Calculated properties

PBEsol on HSE06 geometries predicts that Be substituting for Si complexed with interstitial F in 4H-silicon carbide (P6$_3$mc) (4H polytype, charge 0, spin 1/2, on the hexagonal site of Si, about Cs symmetry, nucleus: Si with 4 C at 1.84 to 1.89 Å, 1.84 Å from the atom with the most spin) (remark: the isotropic part lacks core polarization) has a ²⁹Si isotropic hyperfine coupling constant of 18.9 MHz and a ²⁹Si anisotropic hyperfine parameter b (with A∥ = a + 2b) of 0.42 MHz.

HSE06 gives Se on a lattice site complexed with Zn on a lattice site in silicon (Si) (charge +1, spin 1/2, about Cs symmetry, nucleus: Si with 4 Si at 2.35 to 2.36 Å, 3.8 Å from the atom with the most spin, mean of 2 alike, the higher in isotropic coupling's size of 2 such) (remark: probably depends on the cell's size; the isotropic part lacks core polarization) a ²⁹Si isotropic hyperfine coupling constant of -5.65 MHz and a ²⁹Si anisotropic hyperfine parameter b (with A∥ = a + 2b) of -3.05 MHz.